{"compound": "non-crystalline Si3N4 with 4.3 surface NH2 and 4.3 surface NH per square nanometer", "system": "reaction [C2H3O2]* + MoOF4 → F* + [C2H3O2]MoOF3 at a full inhibitor layer of acetic acid (bound by AcOH + NH2* → C2H3O2* + NH3; 4.3 per nm²), less one molecule per cell,, 1.16 nm² cell, gas at 10 Pa", "method": "transition-state theory on rev-vdW-DF2//r2SCAN+rVV10", "remark": "not checked against measurements; from a constrained structure, not a true saddle; its edge-sharing tetrahedra may be unusually reactive; one patch of a glass that a learned potential made; the slab has a lower form; with estimated vibrations", "log10(net TOF / s⁻¹) at 250 °C, without competing reactions": -6.9, "log10(net TOF / s⁻¹) at 400 °C, without competing reactions": -5.3, "log10(net TOF / s⁻¹) at 550 °C, without competing reactions": -4.3}
{"compound": "SiOCH model surface of methylated a-SiO2 (2.8 Si-CH3/nm², 1.4 OH/nm²)", "system": "reaction PH3 → PH2* + H* (with the H going to the surface's O, opening one of the surface's Si-O bonds), 1.45 nm² cell, gas at 10 Pa", "method": "transition-state theory on r2SCAN+rVV10", "remark": "this method missed its lab check on sticking probabilities; a lower path may exist; one patch of a glass that a learned potential made; the product can fall back, so it assumes a further step that takes 1 s; the slab may have a lower form; with estimated vibrations", "log10(net TOF / s⁻¹) at 150 °C, without competing reactions": -29.6, "log10(net TOF / s⁻¹) at 250 °C, without competing reactions": -26.4, "log10(net TOF / s⁻¹) at 350 °C, without competing reactions": -24.3, "log10(net TOF / s⁻¹) at 450 °C, without competing reactions": -22.7}